Simulation summary

Formula & Case & Method & Remark & Electron-impact TICS at 100 eV [Å²] & Electron-impact TICS at 200 eV [Å²] & Electron-impact TICS at 500 eV [Å²] & Electron-impact TICS at 1000 eV [Å²] \\
\hline
gaseous SiF3(OSiMe3) & name: trifluoro(trimethylsiloxy)silane & binary-encounter-Bethe (BEB) theory on Hartree-Fock orbitals with an ωB97M-V threshold & not checked against measurements & 16.7 & 14.1 & 8.66 & 5.35 \\